Computed values

At the r²SCAN+rVV10 level, nickel osmium tantalum telluride (Ni₁₂OsTa₇Te₁₂) in P2/m shows a magnetic moment of 0.0 μ_B/atom. At the r2SCAN level, barium lanthanum oxide (BaLaO₂) in P2/m shows a magnetic moment of 0.0 μ_B/atom.